Q: What does G0W0@r2SCAN (with r2SCAN's spin-orbit coupling added) give for CClLa2N3 (space group Cmmm)?
A: The theoretical lowest direct G₀W₀ quasiparticle gap including SOC is 3.75 eV and the lowest direct bandgap relative to the fundamental bandgap (one-shot GW with spin-orbit interaction) is 0.76 eV.